Calculated properties

## amorphous InGaZnO4 of low density (4.75 g/cm³), Ga atom (bonded to 4 O; 3.66 Å from the defect) at interstitial H (charge +1; as a hydroxyl; nearest metals Ga at 2.5 Å, In at 2.8 Å, In at 2.9 Å, In at 3.0 Å and In at 3.0 Å)
HSE06 on r²SCAN geometries results
remark: such values missed their lab check; a learned potential made the glass; includes a lasting rearrangement of the glass
NQCC C_Q for Ga-71: 22.5 MHz